First-principles data

At the r²SCAN shifted to the HSE06 gap level, Cu2AuPS4 (I-42m) shows a static refractive index n(0) of 2.93, a clamped-ion dielectric permittivity ε(∞) of 8.58, a n at 589 nm of 3.40, a birefringence Δn at long wavelengths of 0.092, an optical anisotropy Δn (589 nm) of 0.140 and an optical absorption edge at 1 μm⁻¹ (direct transitions only) of 2.03 eV.
According to r²SCAN shifted to the HSE06 gap + spin-orbit coupling, BaUZrO6 (P-31c) has a static refractive index n(0) of 1.92, a clamped-ion dielectric permittivity ε(∞) of 3.70, a n at 589 nm of 1.96, a birefringence Δn at long wavelengths of 0.143, an optical anisotropy Δn (589 nm) of 0.159 and an Abbe number (νd) of 30.